Calculated properties

r2SCAN on HSE06 geometries run on rutile SnO2 (P42/mnm), Ni_Sn defect, charge +1, spin 1/2, about C2v symmetry, nucleus: O with 1 Ni at 1.85 Å and 2 Sn at 2.11 Å, 3.78 Å from the atom with the most spin (remark: the sign means little, as η is near 1) finished: ¹⁷O quadrupole coupling constant = 8.16 MHz
r2SCAN on HSE06 geometries run on HfSiO4 (I41/amd), Si on Hf's site next to Ti on Hf's site, charge -1, spin 1/2, about Cs symmetry, nucleus: O with 1 Si at 1.63 Å, 1 Ti at 1.97 Å and 1 Hf at 2.17 Å, 1.97 Å from the atom with the most spin finished: ¹⁷O quadrupole coupling constant = -2.43 MHz, site spin magnetisation (Voronoi-cell integration) = 0.018 electrons
r2SCAN on HSE06 geometries run on polar orthorhombic HfO2 (Pca21), V_O-C_O associate, charge +3, spin 1/2, on the O site with 3 Hf at a mean 2.10 Å and the O site with 4 Hf at a mean 2.18 Å, about C1 symmetry, nucleus: O with 3 Hf at 2.03 to 2.14 Å, 2.66 Å from the atom with the most spin (remark: the electron may be partly the host's own) finished: ¹⁷O quadrupole coupling constant = 1.81 MHz, site spin magnetisation (Voronoi-cell integration) = 0.039 electrons
r2SCAN on HSE06 geometries run on rock-salt MgO, Li_Mg-Li_Mg associate, charge 0, spin 1, about D2h symmetry, nucleus: O with 4 Mg at 2.09 to 2.12 Å and 2 Li at 2.38 to 2.39 Å, with the most spin, mean of 2 alike (remark: HSE06, which gave the structure, may spread the hole too far) finished: ¹⁷O quadrupole coupling constant = -11.2 MHz, site spin magnetisation (Voronoi-cell integration) = 0.579 electrons